First-principles data

Within PBEsol on HSE06 geometries, the F_C-Mg_Si complex in 4H-silicon carbide (4H polytype, charge 0, spin 1/2, on the hexagonal site of C and the quasi-cubic site of Si, about C1 symmetry, nucleus: Si with 4 C at 1.87 to 1.90 Å, 3.11 Å from the atom with the most spin) (remark: this charge is never the stable one; the isotropic part lacks core polarization) is found to have a ²⁹Si a_iso of -21.4 MHz and an anisotropic part b of the silicon-29 hyperfine interaction (where A∥ = a + 2b) of -1.14 MHz.